Task: estimate the r²SCAN ΔSCF on r²SCAN+rVV10 geometries result for a surface O atom (bonded to Hf, and to W of the adsorbate; 1.1 Å above the adsorbate-free surface's top heavy atom) beside intact adsorbed WF6 on bare, unpassivated (001) surface of the monoclinic polymorph of HfO2 (θ = 0.95 nm⁻²) (remark: its lab check passed, but had no case like this; the surface is metastable, as it has a lower form; at best metastable, as a reacted form is lower; a bond of the surface opens; less sure, as electrons probably drifted into a level that the hole pulls down).
Answer: core-level O 1s binding energy (from the vacuum level of the adsorbate-free surface, calibrated to one measured line) 537.98 eV, core-level O 1s binding-energy shift (relative to the substrate's own line) 1.93 eV and final-state (screening) part of the O 1s shift (relative to the substrate's own line) 0.10 eV

Task: estimate the PBEsol ΔSCF on r²SCAN+rVV10 geometries result for a surface O atom (bonded to H and Si, and to Al of the adsorbate; donating an H bond to O; 0.1 Å below the adsorbate-free surface's top heavy atom) beside intact adsorbed AlCl3 on SiO2(10-10) (α-quartz) hydroxylated with 7.6 vicinal silanols per nm² (θ = 0.76 nm⁻²) (remark: its lab check passed, but had no case like this).
Answer: core-level O 1s binding energy (from the vacuum level of the adsorbate-free surface, calibrated to one measured line) 539.33 eV and core-level O 1s binding-energy shift (relative to the substrate's own line) 1.26 eV

Q: What does PBEsol ΔSCF on r²SCAN+rVV10 geometries give for a surface O atom (bonded to 2 Ti, and to Si of the adsorbate; 0.2 Å above the adsorbate-free surface's top heavy atom) beside the adsorbed product of the step Si2Cl6 → SiCl3* + SiCl3* (SiCl3 = trichlorosilyl) on pristine (110) facet of rutile-type TiO2 (θ = 0.87 nm⁻²) (remark: its lab check passed, but had no case like this; the product may have lower forms)?
A: The core-level O 1s binding energy (from the vacuum level of the adsorbate-free surface, calibrated to one measured line) is 536.93 eV and the core-level O 1s binding-energy shift (relative to the substrate's own line) is 0.81 eV.

Q: What does HSE06 ΔSCF on r²SCAN+rVV10 geometries give for a surface O atom (bonded to H and 2 Al, and to Ni of the adsorbate; donating 2 H bonds to O; 0.1 Å above the adsorbate-free surface's top heavy atom) beside the adsorbed product of the step Ni(CO)4 → Ni(CO)3* + CO on (0001)-oriented α-Al2O3 with its surface hydroxylated to 15.3 bridging OH per nm² (θ = 0.73 nm⁻²) (remark: its lab check passed, but had no case like this; the product may have lower forms)?
A: The core-level O 1s binding energy (from the vacuum level of the adsorbate-free surface, calibrated to one measured line) is 535.68 eV and the core-level O 1s binding-energy shift (relative to the substrate's own line) is 1.52 eV.